DFT results

r²SCAN+rVV10 gives Zn-doped rutile TiO₂ with 1 Zn replacing Ti and 2 interstitial H per 16 formula units (stress-free P1̄ cell, most stable ordering found, in the frame of the ideal rutile cell with a ≤ b) (remark: not checked against measurements; the rutile cell can't hold a distortion that may lower it) a unit cell parameter a of 4.549 Å, a b lattice parameter of 4.675 Å, a lattice parameter c of 2.957 Å, a unit-cell volume per formula unit (V/Z) of 31.43 Å3 and a largest departure of a unit-cell angle from 90° of 0.6 deg. PBEsol predicts that NaCl-type MgO supercell (16 f.u.) with 2 Nb and 6 Li substituting for Mg (lowest arrangement found, stress-free, space group Fmmm, pseudocubic axes a ≤ b ≤ c) (remark: not checked against measurements) has a unit cell parameter a of 4.148 Å, a b lattice parameter of 4.243 Å, a lattice parameter c of 4.243 Å, a unit-cell volume per formula unit (V/Z) of 18.67 Å3 and a largest departure of a unit-cell angle from 90° of 0.3 deg. LDA predicts that perovskite-type CaTiO₃ in which carbon replaces 1 of the titanium atoms in 8 formula units (zero-stress geometry, space group P1, pseudocubic axes labelled so that a ≤ b ≤ c) (remark: not checked against measurements) has a unit cell parameter a of 3.757 Å, a b lattice parameter of 3.775 Å, a lattice parameter c of 3.787 Å, a unit-cell volume per formula unit (V/Z) of 53.66 Å3, a mean angle subtended at a shared anion by adjacent octahedral cations of 151.5 deg and a largest departure of a unit-cell angle from 90° of 2.0 deg. r²SCAN+rVV10 gives Sc-substituted Zn₀.₆₇Mg₀.₃₃O in the rocksalt structure (cation-site occupancy: 8.33% Sc, 4.17% compensating vacancies) (σ = 0, single SQS configuration, Zn₂₆Mg₁₆Sc₄O₄₈) (remark: not checked against measurements) an a lattice parameter of 4.250 Å. r²SCAN+rVV10 gives perovskite SrTiO3 with 6 Nd for Sr and 6 Al for Ti in 8 formula units (one quasi-random cell, stress-free, space group Amm2, pseudocubic axes a ≤ b ≤ c) (remark: not checked against measurements) a unit cell parameter a of 3.773 Å, a b lattice parameter of 3.791 Å, a lattice parameter c of 3.791 Å, a unit-cell volume per formula unit (V/Z) of 54.22 Å3, a mean angle subtended at a shared anion by adjacent octahedral cations of 165.3 deg and a largest departure of a unit-cell angle from 90° of 0.4 deg. PBEsol gives layered hexagonal (held flat) Al0.67Sc0.33N with Ca on 8.33% of the cation sites and Si on 8.33% of the cation sites (stress-free, one quasi-random Al24Sc16Si4Ca4N48 cell) (remark: not checked against measurements) an a lattice parameter of 3.505 Å and a lattice constant c of 4.284 Å. r²SCAN+rVV10 predicts that layered hexagonal Al₀.₇₅Sc₀.₂₅N, held flat, with Si substituted on 6.25% of cation sites and 2.08% of cation sites left vacant for charge compensation (film constrained in plane to the (0001) net of the wurtzite phase, equibiaxial strain -3%, alloy modeled by one Al₃₂Sc₁₂Si₃N₄₈ SQS) (remark: not checked against measurements) has an a lattice parameter of 3.116 Å and a lattice constant c of 4.719 Å. HSE06 gives wurtzite ZnO doped with 50% Ca on the cation sites (σ = 0, single SQS configuration, Zn₂₄Ca₂₄O₄₈) (remark: not checked against measurements) an a lattice parameter of 3.599 Å and a lattice constant c of 5.078 Å. r²SCAN+rVV10 predicts that h-BN-like BeO with 25% Mg substitution on the cation sublattice, layers constrained to be planar (σ = 0, single SQS configuration, Be₃₆Mg₁₂O₄₈) (remark: not checked against measurements) has an a lattice parameter of 2.869 Å and a lattice constant c of 4.715 Å. PBEsol predicts that Sr/Ta co-substituted Pca2₁ HfO₂ (Sr on 6.25% of cation sites, Ta on 12.5% of cation sites) (σ = 0, single SQS configuration, Hf₂₆Ta₄Sr₂O₆₄) (remark: not checked against measurements) has an a lattice parameter of 5.243 Å, a unit-cell parameter b of 5.032 Å and a lattice constant c of 5.086 Å. PBEsol gives zinc-blende-type Al₀.₇₅Sc₀.₂₅N alloyed with Mg and Zr at cation fractions of 2.08% and 2.08%, respectively (σ = 0, single SQS configuration, Al₃₄Sc₁₂ZrMgN₄₈) (remark: not checked against measurements) an a lattice parameter of 4.513 Å. r²SCAN+rVV10 predicts that sodium- and yttrium-codoped wurtzite ZnO, with 16.7% and 16.7% of cation sites occupied, respectively (σ = 0, single SQS configuration, Zn₃₂Na₈Y₈O₄₈) (remark: not checked against measurements) has an a lattice parameter of 3.389 Å and a lattice constant c of 5.145 Å. PBEsol predicts that wurtzite ZnO doped with Sc (8.33% of cation sites), charge-compensated by cation vacancies (4.17% of cation sites) (σ = 0, single SQS configuration, Zn₄₂Sc₄O₄₈) has an a lattice parameter of 3.265 Å and a lattice constant c of 5.149 Å. r2SCAN predicts that layered hexagonal AlN co-doped with 16.7 cat% Ca and 16.7 cat% Zr, held flat (film constrained in plane to the (0001) net of the wurtzite phase, equibiaxial strain 0%, alloy modeled by one Al₃₂Ca₈Zr₈N₄₈ SQS) (remark: not checked against measurements) has an a lattice parameter of 3.310 Å and a lattice constant c of 4.706 Å. PBEsol gives RuSi (Pm-3m) (under a constant hydrostatic pressure of 8 GPa) a unit-cell parameter a of 2.885 Å. As measured, RuSi (α, CsCl type, Pm-3m) at ambient pressure has a = 2.9 Å. LDA predicts that rock salt GaN with Mg on 6.25% of the cation sites and Mo on 2.08% of the cation sites (stress-free, one quasi-random Ga44Mg3MoN48 cell) (remark: not checked against measurements) has an a lattice parameter of 4.195 Å. r2SCAN predicts that layered hexagonal (held flat) GaN with Zn on 8.33% of the cation sites and Si on 8.33% of the cation sites (clamped to the wurtzite phase's (0001) plane at -2% biaxial strain, one quasi-random Ga40Zn4Si4N48 cell) (remark: not checked against measurements) has an a lattice parameter of 3.106 Å and a lattice constant c of 5.449 Å.